Calculated properties

When GaAl2TiO6 (R3, no. 146) is calculated with MACE-MPA-0 (machine-learned potential), the shear modulus (Hill average) is 91.36 GPa, the Young's modulus (Hill average) is 237.9 GPa, the elastic constant C11 is 357.2 GPa, the elastic constant C12 is 167.0 GPa, the elastic constant C13 is 117.6 GPa and the elastic constant C33 is 302.5 GPa.
When In2GaAs2Sb (Cm) is calculated with PET-OMat-S+D3(BJ) (machine-learned potential), the shear modulus (Hill average) is 25.63 GPa, the Young's modulus (Hill average) is 66.01 GPa, the Poisson's ratio (Hill average) is 0.288, the Vickers hardness (empirical estimate) is 3.870 GPa, the longitudinal speed of sound in a polycrystal is 3.942 km/s and the transverse speed of sound in a polycrystal is 2.152 km/s.
We ran PET-MAD-S 1.6 (machine-learned potential) on BaCaMg8Y2 (P3m1) and found that its shear modulus (Hill average) is 20.18 GPa, its Young's modulus (Hill average) is 49.56 GPa, its highest zone-centre vibration of the computed cell is 285.9 cm⁻¹ and its energy of mixing from CaMg4Y and BaMg4Y in the P-6m2 structure is 0.722 meV/atom.
When Sn3Ge3N8 (P-6, no. 174) is calculated with PBE, the shear modulus (Hill average) is 51.89 GPa, the Young's modulus (Hill average) is 132.8 GPa, the elastic constant C11 is 162.4 GPa and the elastic constant C12 is 80.43 GPa.
We ran GFN1-xTB (tight binding) on Ga5InAs2P4 (P1, no. 1) and found that its shear modulus (Hill average) is 33.81 GPa, its Young's modulus (Hill average) is 86.95 GPa, its highest zone-centre vibration of the computed cell is 344.5 cm⁻¹, its energy of mixing from Ga3AsP2 and In3AsP2 in the Cmc21 structure is -91.38 meV/atom, its Poisson's ratio (Hill average) is 0.286 and its Vickers hardness (empirical estimate) is 5.105 GPa.
When AuCo3 (Pm-3m, no. 221) is calculated with EAM (force field), the shear modulus (Hill average) is 53.16 GPa, the Young's modulus (Hill average) is 144.7 GPa, the elastic constant C11 is 211.7 GPa, the elastic constant C12 is 154.7 GPa, the elastic constant C44 is 80.58 GPa and the Poisson's ratio (Hill average) is 0.361.
We ran GFN1-xTB (tight binding) on SiSn (Fm-3m, no. 225) and found that its shear modulus (Hill average) is 27.07 GPa, its Young's modulus (Hill average) is 74.36 GPa, its elastic constant C11 is 272.5 GPa, its elastic constant C12 is 10.57 GPa, its elastic constant C44 is 0.78 GPa and its Poisson's ratio (Hill average) is 0.373.
When Zn3SeTe2 (P3m1, no. 156) is calculated with PET-MAD-S 1.6 (machine-learned potential), the shear modulus (Hill average) is 25.77 GPa, the Young's modulus (Hill average) is 66.04 GPa, the elastic constant C11 is 88.73 GPa, the elastic constant C12 is 32.36 GPa, the elastic constant C13 is 28.23 GPa and the elastic constant C33 is 97.50 GPa.
We ran PET-MAD-S 1.6 (machine-learned potential) on Mo3In (Fm-3m, no. 225) and found that its shear modulus (Hill average) is 35.38 GPa, its Young's modulus (Hill average) is 100.4 GPa, its highest zone-centre vibration of the computed cell is 214.2 cm⁻¹ and its Poisson's ratio (Hill average) is 0.418.
We ran LDA on BiSbSe3 (R3m, no. 160) and found that its shear modulus (Hill average) is 29.29 GPa, its Young's modulus (Hill average) is 72.91 GPa, its elastic constant C11 is 100.8 GPa, its elastic constant C12 is 28.41 GPa, its elastic constant C13 is 30.88 GPa and its elastic constant C33 is 58.71 GPa.
When SnHfS4 (Imma, no. 74) is calculated with PET-MAD-S 1.6 (machine-learned potential), the shear modulus (Hill average) is 27.60 GPa and the Young's modulus (Hill average) is 68.59 GPa.
We ran PET-MAD-S 1.6 (machine-learned potential) on Ca2TeSe (P4/mmm, no. 123) and found that its shear modulus (Hill average) is 30.58 GPa, its Young's modulus (Hill average) is 74.46 GPa, its energy of mixing from CaTe and CaSe in the Fm-3m structure is 42.95 meV/atom, its Poisson's ratio (Hill average) is 0.217, its longitudinal speed of sound in a polycrystal is 4.578 km/s and its transverse speed of sound in a polycrystal is 2.751 km/s.
We ran SevenNet-0+D3(BJ) (machine-learned potential) on InAlGa2O6 (R3, no. 146) and found that its shear modulus (Hill average) is 80.15 GPa, its Young's modulus (Hill average) is 211.2 GPa, its highest zone-centre vibration of the computed cell is 661.1 cm⁻¹, its energy of mixing from GaAlO3 and GaInO3 in the R-3 structure is 27.22 meV/atom, its Poisson's ratio (Hill average) is 0.317 and its longitudinal speed of sound in a polycrystal is 6.989 km/s.
We ran MACE-MPA-0 (machine-learned potential) on Pd2InCu3Ag3Co3 (P3m1, no. 156) and found that its shear modulus (Hill average) is 31.33 GPa, its Young's modulus (Hill average) is 84.84 GPa, its elastic constant C11 is 145.8 GPa, its elastic constant C12 is 79.12 GPa, its elastic constant C13 is 66.33 GPa and its elastic constant C33 is 155.8 GPa.
We ran PBE+D4 on Bi2Sb2Se3Te3 (Pm, no. 6) (remark: doubtful) and found that its shear modulus (Hill average) is 24.39 GPa, its Young's modulus (Hill average) is 60.65 GPa and its Poisson's ratio (Hill average) is 0.243.
Experimentally, Bi2O2Se (I4/mmm) has a Young's modulus of 59.9 GPa. When bismuth oxyselenide (I4/mmm, no. 139) is calculated with PBE, the shear modulus (Hill average) is 23.67 GPa, the Young's modulus (Hill average) is 64.39 GPa, the elastic constant C11 is 148.2 GPa, the elastic constant C12 is 67.72 GPa, the elastic constant C13 is 39.56 GPa and the elastic constant C33 is 113.8 GPa.